DFT results

| Compound | Symmetry | Method | Remark | Total magnetic moment per atom [μB/atom] |
|---|---|---|---|---|
| SnGeO | Ama2, No. 40 | r2SCAN+rVV10 | - | 0.00 |
| Na$_{21}$MgZr$_{12}$O$_{35}$(NO$_2$) | Pm, No. 6 | HSE06 | - | 0.00 |
| LaAlSi2 | P-3m1 | r²SCAN | - | 0.00 |
| hexagonal Bi$_2$Ge$_2$Te$_5$ | - | r2SCAN+D4 | - | 0.00 |
| Co$_2$B$_2$O$_3$Se$_3$ | P3, No. 143 | r2SCAN+rVV10 | - | 0.00 |
| KSb | P2$_1$/c, No. 14 | LAK | - | 0.00 |
| ErYO2(SeO4) | P21/m | r2SCAN+rVV10 | 4f moments left out | 0.00 |
| Ga2RuO6 | Pna21 | r²SCAN | - | 0.00 |
| Th2HfTaSb2 | Immm | r²SCAN | - | 0.00 |
| Ba3Zn2O5 | Ccce | r²SCAN | - | 0.00 |
| NdNi2SbO6 | P6_3/m | r2SCAN+U+rVV10 | 4f moments left out | 0.00 |
| FePd$_6$Sn | Fm$\bar{3}$m, No. 225 | r²SCAN | - | 0.00 |
| Si$_3$O$_4$ | P4/nmm, No. 129 | r²SCAN | - | 0.00 |
| Ca$_3$Al$_2$As$_4$ | C2/c, No. 15 | r2SCAN+rVV10 | - | 0.00 |
| CsPt2In | C2/c | r²SCAN | - | 0.00 |
| BaCoGaN$_2$ | P1, No. 1 | r²SCAN | the magnetic order is undecided | 0.00 |
| LaHfO2(AsO4) | C2/c | r2SCAN+rVV10 | - | 0.00 |
| V$_9$Cr$_3$Ni$_4$ | P$\bar{4}$2m, No. 111 | r²SCAN | - | 0.01 |
| NbCrPt5 | Amm2 | r²SCAN | - | 0.03 |
| RbSrI$_3$ | Cmcm, No. 63 | r²SCAN | - | 0.00 |
| Cu$_2$Mn$_3$Te$_4$ | I$\bar{4}$2m, No. 121 | r2SCAN+rVV10 | - | 0.00 |
| Ba$_3$Cu$_2$Ga | P$\bar{3}$m1, No. 164 | r²SCAN | the magnetic order is undecided | 0.07 |
| Ac$_2$NiMnO$_6$ | Fm$\bar{3}$m, No. 225 | r2SCAN+U | - | 0.50 |
| Cs$_2$AgSb | Cmcm, No. 63 | r²SCAN | - | 0.00 |
| Bi$_2$ZnFe$_2$O$_7$ | P2$_1$, No. 4 | r2SCAN+rVV10 | - | 0.00 |
| Sc$_2$MgFeRh$_2$ | P$\bar{3}$m1, No. 164 | r²SCAN | - | 0.00 |
| Mn$_3$RuGaSb$_5$ | P6$_3$mc, No. 186 | r2SCAN+rVV10 | - | 0.00 |
| CoRhIr$_2$ | P4/mmm, No. 123 | r²SCAN | - | 0.52 |
| Ti$_2$RuO$_5$ | C2/c, No. 15 | r2SCAN+U | - | 0.00 |
| Ba$_2$FeCrO$_5$ | P$\bar{6}$2m, No. 189 | r2SCAN+U | - | 0.00 |
| RbKBa3Fe4WO13 | P63mc | r²SCAN | - | 0.00 |
| SiAs$_2$Se$_5$ | P2$_1$/c, No. 14 | r²SCAN | - | 0.00 |